Crystal; Case; Theory; Remark; Result
glassy Al2O3; reaction Al-O + HBr → Al-Br + H-O of one molecule with one Al-O bond, attack at the Al of one AlO5 unit, on a typical 1.91 Å bond whose leaving O is shared by 4 Al at 91°, 92° and 156° to it; r²SCAN on r²SCAN+rVV10 geometries; "the same calculation in r2SCAN+rVV10 missed its lab check on reaction energies; a learned potential made the glass; other bonds change too; the search is unsure in glasses with a metal; the molecule falls apart with no barrier; the attacked bond doesn't fully break"; E(product) − E(empty glass) − E(free molecule) 3.44 eV
elementary step AlH(CH3)2F* + TiF3* → Al(CH3)2F* + TiHF3* on Al-terminated Al3Ti(110); -; r²SCAN+rVV10//rev-vdW-DF2; "this method puts whole depositions too far uphill; may include the slab's own magnetism"; reaction energy at infinite separation of the adsorbed species -0.58 eV
(10-10) face of GaN with no preadsorbed species; "etch step *NH2 + *NH → *N + NH3(g) (NH3 forming from NH2 and a neighbouring NH; once the site has reacted with 3 HF), periodic slab with a lateral area of 0.99 nm²"; RPBE//r²SCAN+rVV10; "not checked against measurements; may include halogens' moves to other cations; other bonds change too; the initial surface may have a lower form"; reaction energy (to the separated products, at the best site found) 1.73 eV
fragmentation of adsorbed SiCl2N(CH3)2 into N(CH3)2 and SiCl2 adspecies on Si-terminated t-MoSi2(112); -; optB88-vdW//rev-vdW-DF2; not checked against measurements; reaction energy at infinite separation of the adsorbed species 0.20 eV